DFT results

Crystal  Space group  System  Functional  Remark  Surface energy [J/m2]  measured
rhombohedral TaSiC2(11-20) surface  #160  t_film = 8.0 Å  PBEsol  -  2.1  -
orthorhombic SnPdAg2(100) surface  #59  t_film = 9.2 Å  LDA  -  1.1  -
tetragonal yttrium nickel borocarbide (YNi2B2C)  #139  (100) surface plane, t_film = 3.5 Å  rev-vdW-DF2  doubtful: it includes the strain energy of another functional's geometry  2.4  -
tetragonal ordered Ta2Se0.5S0.5(110) surface  #99  t_film = 4.7 Å  PBEsol  -  1.7  -
gallium nitride (GaN)  -  (10-10) surface plane, t_film = 8.3 Å  PET-OMAD-S+D3(BJ) (machine-learned potential)  -  2.1  -
NiPt  P-6m2  (11-20) surface, 6.8 Å film  MEAM (force field)  -  2.0  -
NiAl  R-3m  (10-10) surface, 6.2 Å film  LDA (VWN)  doubtful: it includes the strain energy of another functional's geometry  1.7  -
antifluorite sodium sulphide(110) surface  #225  t_film = 9.3 Å  MACE-MPA-0+D3(BJ) (machine-learned potential)  -  0.6  -
B1 tantalum carbide(110) surface  -  t_film = 4.7 Å  optB88-vdW  doubtful: it includes the strain energy of another functional's geometry  3.6  TaC (phase not stated): mean surface energy = 1.29 J/m² (1373 K)
monoclinic Al5Cu(001) surface  #10  t_film = 13.3 Å  PET-MAD-S 1.6 (machine-learned potential)  -  1.0  -
As2Sb2S3Te3  C2/m  (010) surface, 4.0 Å film  r²SCAN  doubtful: it includes the strain energy of another functional's geometry  0.0  -
hexagonal close-packed zirconium(11-20) surface  -  t_film = 11.1 Å  PET-OMAD-S (machine-learned potential)  -  1.8  Zr (α (hcp), P63/mmc): mean surface energy = 1.9 J/m²
tetragonal HfTi2CN2(110) surface  #139  t_film = 8.8 Å  PBEsol  -  1.4  -
InGaP2  P3m1  (11-20) surface, 4.0 Å film  r²SCAN  -  0.6  -
aluminum nitride (AlN)  -  (11-20) surface plane, t_film = 11.0 Å  MEAM (force field)  -  1.8  -
RuS2  Pnnm  (100) surface, 11.3 Å film  LDA  doubtful: it includes the strain energy of another functional's geometry  2.2  -
β-AlGaO3(100) surface  #12  t_film = 17.7 Å  LAK  doubtful: it includes the strain energy of another functional's geometry  0.9  -
fluorite cadmium fluoride(110) surface  #225  t_film = 9.4 Å  optB86b-vdW  doubtful: it includes the strain energy of another functional's geometry  0.7  -
hexagonal niobium disilicide(0001) surface  -  t_film = 8.8 Å  PBEsol  -  2.5  -
rutile vanadium dioxide(100) surface  #136  t_film = 11.3 Å  r²SCAN  doubtful: it includes the strain energy of another functional's geometry  0.7  -
hexagonal CuCo(11-20) surface  #187  t_film = 5.0 Å  PBE  -  1.9  -
HgZnSSe  R3m  (11-20) surface, 12.2 Å film  PBEsol  -  0.3  -
monoclinic Si2GeN4(010) surface  #11  t_film = 5.9 Å  LDA  -  2.8  -
rhombohedral ordered Hg0.5Zn0.5Te(11-20) surface  #160  t_film = 4.4 Å  PBEsol  -  0.2  -